Within r²SCAN+rVV10, a wurtzite-type GaN(0001) layer contacted on both sides by grounded NiAl(110) electrodes (8 cation planes thick, CsCl-type NiAl strained to fit the film, abrupt single-domain model, at the interface that the polarization points toward) (remark: not checked against measurements) is found to have an areal density of contacts from the film's Ga to the electrode's Ni of 11.4 per nm², a shortest length of contacts from the film's Ga to the electrode's Ni of 2.42 Å, a mean length of contacts from the film's Ga to the electrode's Ni of 2.57 Å, an areal density of contacts from the film's Ga to the electrode's Al of 9.1 per nm², a shortest length of contacts from the film's Ga to the electrode's Al of 2.81 Å and a mean length of contacts from the film's Ga to the electrode's Al of 2.83 Å.